Sb1 Ti1 Zn5 [P4/mmm] | WC | V/N 16.8 Å³ per atom
Mg4ZnS3Se2 [R3m] | GGA-PBEsol | V/N 23.2 Å³ per atom
Ca4 Cl1 F7 [Pm] | HSE | V/N 15.9 Å³ per atom
cristobalite-type PNO [I2₁2₁2₁] | GGA-PBEsol | V/N 12.6 Å³ per atom